At the r2SCAN level, BaAg2Au2 (I4/mmm, #139) shows a nearest neighbours (Au–Au) of 2.73 Å, a nearest neighbours (Ag–Au) of 2.81 Å and a nearest neighbours (Ba–Au) of 3.41 Å.